Calculated properties

Compound  Space group  System  Functional  Mean atomic volume [Å³/atom]
NbTaCN  #6  -1% biaxial strain parallel to (001)  SevenNet-l3i5 (machine-learned potential)  11.2